First-principles data

r²SCAN+rVV10 predicts that ZnO in the flat-layer P6_3/mmc-type hexagonal structure (planarity imposed), cation sites 2.08% occupied by Hf and 2.08% vacant for charge neutrality (zero stress, one Zn₄₆HfO₄₈ special quasirandom structure (SQS)) (remark: not checked against measurements) has an energy referenced to the wurtzite polymorph of 76.2 meV per formula unit.

HSE06 on r²SCAN+rVV10 geometries gives the zinc-blende phase of Al₀.₇₅Sc₀.₂₅N in which hafnium substitutes for 4.17% of the cations and carbon for 4.17% of the anions (zero stress, one Al₃₄Sc₁₂Hf₂C₂N₄₆ special quasirandom structure (SQS)) (remark: not checked against measurements) an energy referenced to the wurtzite polymorph of 123.2 meV per formula unit.

HSE06 on r²SCAN+rVV10 geometries gives rock salt Al0.75Sc0.25N with Si on 8.33% of the cation sites and C on 8.33% of the anion sites (stress-free, one quasi-random Al32Sc12Si4C4N44 cell) (remark: the same calculation in r2SCAN+rVV10 missed its lab check) an energy referenced to the wurtzite polymorph of 261.6 meV per formula unit.

r²SCAN+rVV10 predicts that layered hexagonal (held flat) GaN with Be on 25% of the cation sites and Zr on 25% of the cation sites (stress-free, one quasi-random Ga24Be12Zr12N48 cell) (remark: not checked against measurements) has an energy referenced to the wurtzite polymorph of 221.6 meV per formula unit.

r²SCAN+rVV10 predicts that B3-type AlN with cation-site occupancies of 16.7% Ga and 16.7% La (zero stress, one Al₃₂Ga₈La₈N₄₈ special quasirandom structure (SQS)) (remark: not checked against measurements; sensitive to the k-mesh or electronic state) has an energy referenced to the wurtzite polymorph of 26.5 meV per formula unit.

DFT (LDA) gives B3-type GaN with cation-site occupancies of 8.33% Be and 8.33% Hf (zero stress, one Ga₄₀Be₄Hf₄N₄₈ special quasirandom structure (SQS)) (remark: not checked against measurements) an energy referenced to the wurtzite polymorph of 3.8 meV per formula unit.

DFT (PBEsol) predicts that B3-type AlN with cation-site occupancies of 4.17% Ga and 4.17% Lu (zero stress, one Al₄₄Ga₂Lu₂N₄₈ special quasirandom structure (SQS)) (remark: not checked against measurements) has an energy referenced to the wurtzite polymorph of 46.8 meV per formula unit.

DFT (LDA) predicts that B3-type AlN with cation-site occupancies of 12.5% Mg and 12.5% Zr (zero stress, one Al₃₆Mg₆Zr₆N₄₈ special quasirandom structure (SQS)) (remark: not checked against measurements) has an energy referenced to the wurtzite polymorph of 40.1 meV per formula unit.

HSE06 on r²SCAN+rVV10 geometries gives B3-type AlN with cation-site occupancies of 8.33% In and 8.33% Lu (zero stress, one Al₄₀In₄Lu₄N₄₈ special quasirandom structure (SQS)) (remark: not checked against measurements) an energy referenced to the wurtzite polymorph of 56.0 meV per formula unit.

HSE06 on r²SCAN+rVV10 geometries gives B3-type AlN with cation-site occupancies of 16.7% Ga and 16.7% Y (zero stress, one Al₃₂Ga₈Y₈N₄₈ special quasirandom structure (SQS)) (remark: not checked against measurements) an energy referenced to the wurtzite polymorph of 57.4 meV per formula unit.

DFT (r2SCAN) predicts that NaCl-type AlN with 12.5% Mg and 12.5% Hf substitution on the cation sublattice (zero stress, one Al₃₆Mg₆Hf₆N₄₈ special quasirandom structure (SQS)) (remark: the same calculation in r2SCAN+rVV10 missed its lab check) has an energy referenced to the wurtzite polymorph of 184.5 meV per formula unit.

DFT (LDA) predicts that NaCl-type AlN with 16.7% Li and 16.7% P substitution on the cation sublattice (zero stress, one Al₃₂Li₈P₈N₄₈ special quasirandom structure (SQS)) (remark: the same calculation in r2SCAN+rVV10 missed its lab check) has an energy referenced to the wurtzite polymorph of 89.7 meV per formula unit.

DFT (LDA) predicts that layered hexagonal (held flat) AlN with Mg on 25% of the cation sites and Sn on 25% of the cation sites (stress-free, one quasi-random Al24Mg12Sn12N48 cell) (remark: not checked against measurements) has an energy referenced to the wurtzite polymorph of 180.4 meV per formula unit.

HSE06 on r²SCAN+rVV10 geometries gives rock salt GaN with Zn on 37.5% of the cation sites and Mo on 12.5% of the cation sites (stress-free, one quasi-random Ga24Zn18Mo6N48 cell) (remark: the same calculation in r2SCAN+rVV10 missed its lab check; a structure wasn't relaxed in its final electronic state; a structure has almost no gap, so the k-mesh may be too coarse) an energy referenced to the wurtzite polymorph of 534.6 meV per formula unit.

HSE06 on r²SCAN+rVV10 geometries gives rock salt Zn0.67Mg0.33O with Hf on 4.17% of the cation sites and compensating vacancies on 4.17% of the cation sites (stress-free, one quasi-random Zn28Mg16Hf2O48 cell) (remark: the same calculation in r2SCAN+rVV10 missed its lab check) an energy referenced to the wurtzite polymorph of 51.2 meV per formula unit.

HSE06 on r²SCAN+rVV10 geometries gives NaCl-type AlN with 12.5% Zn and 12.5% Ge substitution on the cation sublattice (zero stress, one Al₃₆Zn₆Ge₆N₄₈ special quasirandom structure (SQS)) (remark: the same calculation in r2SCAN+rVV10 missed its lab check) an energy referenced to the wurtzite polymorph of 443.0 meV per formula unit.

DFT (LDA) gives layered hexagonal phase of AlN containing boron at 8.33% and lanthanum at 8.33% of the cation sites, constrained to stay flat (zero stress, one Al₄₀B₄La₄N₄₈ special quasirandom structure (SQS)) (remark: not checked against measurements) an energy referenced to the wurtzite polymorph of 263.1 meV per formula unit.

DFT (PBEsol) gives layered hexagonal phase of AlN containing beryllium at 25% and germanium at 25% of the cation sites, constrained to stay flat (zero stress, one Al₂₄Be₁₂Ge₁₂N₄₈ special quasirandom structure (SQS)) (remark: not checked against measurements) an energy referenced to the wurtzite polymorph of 342.0 meV per formula unit.

DFT (LDA) predicts that B3-type GaN with cation-site occupancies of 8.33% Be and 8.33% Si (zero stress, one Ga₄₀Be₄Si₄N₄₈ special quasirandom structure (SQS)) (remark: not checked against measurements) has an energy referenced to the wurtzite polymorph of -12.0 meV per formula unit.

DFT (LDA) gives NaCl-type Zn₀.₆₇Mg₀.₃₃O with Ce on 4.17% of cation sites, compensated by 4.17% cation-site vacancies (zero stress, one Zn₂₈Mg₁₆Ce₂O₄₈ special quasirandom structure (SQS)) (remark: the same calculation in r2SCAN+rVV10 missed its lab check) an energy referenced to the wurtzite polymorph of 2.4 meV per formula unit.

DFT (LDA) gives zinc blende ZnO with Na on 8.33% of the cation sites and Sc on 8.33% of the cation sites (stress-free, one quasi-random Zn40Na4Sc4O48 cell) (remark: not checked against measurements) an energy referenced to the wurtzite polymorph of 13.4 meV per formula unit.

DFT (LDA) gives ZnO in the flat-layer P6_3/mmc-type hexagonal structure (planarity imposed), cation sites 4.17% occupied by Sn and 4.17% vacant for charge neutrality (zero stress, one Zn₄₄Sn₂O₄₈ special quasirandom structure (SQS)) (remark: not checked against measurements) an energy referenced to the wurtzite polymorph of 73.9 meV per formula unit.